Formula, Symmetry, Functional, Mean atomic volume [Å3/atom]
Ir3CuAl3, R3m, DFT-PBEsol, 14